Simulation summary

At the hybrid DFT (HSE06) level, BaCaMn4As4 [Pm] (+1% biaxial strain in the (001) plane) shows a computed energy gap of 0.00 eV. At the hybrid DFT (HSE06) level, Sn$_2$Ni$_5$ [P4/mmm] (lattice fixed to that of Pt$_5$Sn$_2$) shows a computed energy gap of 0.00 eV. According to hybrid DFT (HSE06), PtRhNiAl3 [I4/mmm] has a computed energy gap of 0.00 eV. According to DFT (r2SCAN), wurtzite InSb [P63mc] (-2.4% uniaxial strain along [0001]) has a computed energy gap of 0.16 eV. When unstrained InSb (zincblende, F-43m) is measured, the band gap is 0.18 eV (298 K). According to DFT (r2SCAN), wurtzite tin carbide has a computed energy gap of 1.17 eV. At the DFT-PBEsol level, MoCo$_6$Nb [P4/mmm] shows a computed energy gap of 0.00 eV. According to DFT (r2SCAN), ZrBaAs$_2$ [P6$_3$/mmc] ((10-10) plane strained biaxially by -1%) has a computed energy gap of 0.00 eV. According to DD-r2SCANH, gamma-tellurium dioxide [P2$_1$2$_1$2$_1$] (sheared by +2.25% between the [010] and [100] axes) has a computed energy gap of 5.05 eV. Experiment gives unstrained TeO2 (amorphous) an optical gap of 3.79 eV (UV optical absorption).